First-principles data

Crystal	Symmetry	Theory	Remark	Enthalpy of formation [eV/atom]	experiment
rhombohedral InAl2CNO	R-3m, #166	DFT-LDA	-	-1.08	-
orthorhombic Ga2AlP3	Cmc21, #36	PBEsol+D3	doubtful: it includes the strain energy of another functional's geometry	-0.45	-
tetragonal Hf2WIn	P4/mmm, #123	PET-OMat-S (machine-learned potential)	-	-0.13	-
tetragonal LaCu2GeSi	I4mm, #107	r2SCAN meta-GGA	-	-0.61	-
rhombohedral In4C3	R-3m, #166	DFT-LDA	-	1.05	-
Ta3Ti3Ge2Si	P-62m	r2SCAN meta-GGA	-	-0.58	-
ZrTi3C2S2	P3m1	SevenNet-0 (machine-learned potential)	-	-1.30	-
tetragonal Ti3Ni	P4/mmm, #123	DFT-LDA	doubtful: it includes the strain energy of another functional's geometry	-0.21	-
Y2Sc2GaN5	Immm	PET-OMat-S (machine-learned potential)	-	-1.40	-
monoclinic Mg2PbSnSe4	P2/m, #10	PET-MAD-S 1.6 (machine-learned potential)	-	-0.97	-
monoclinic La2Y2PSbBi2	P2/m, #10	HSE06 hybrid DFT	-	-1.37	-
monoclinic Hf2TaVS4Se4	C2/m, #12	r²SCAN+D3(BJ)	-	-1.35	-
cubic PtInSi	F-43m, #216	HSE06 hybrid DFT	doubtful: it includes the strain energy of another functional's geometry	-0.42	-
orthorhombic Zr2TaRu6Al3	Cmmm, #65	r2SCAN meta-GGA	-	-0.74	-
monoclinic Sr2Hf2ZrO8	C2/m, #12	r2SCAN meta-GGA	-	-3.60	-
monoclinic SnZrS3Se	Cm, #8	rVV10	-	-0.97	-
trigonal PdIn2SnBi	P3m1, #156	PET-OMat-S (machine-learned potential)	-	-0.12	-
monoclinic VWS2Se2	Cm, #8	r²SCAN+SOC	doubtful: it includes the strain energy of another functional's geometry	-0.81	-
trigonal Rb3ClBr2	P-3m1, #164	DFT (PBEsol)	-	-1.90	-
orthorhombic WTiMo2Te8	Pmm2, #25	LAK	doubtful: it includes the strain energy of another functional's geometry	-0.21	-
orthorhombic ZnAs2	Pna21, #33	DFT (PBEsol)	-	-0.10	ZnAs2 (P21/c): formation enthalpy -41.8 kJ/mol (single crystal, 298.15 K)
orthorhombic MgScPt	Cmcm, #63	HSE06 hybrid DFT	doubtful: it includes the strain energy of another functional's geometry	-1.00	-
orthorhombic RuRh3Al4	Pmmm, #47	r2SCAN meta-GGA	-	-1.10	-
ScGe2SbSe5	Cm	r²SCAN+rVV10	-	-0.67	-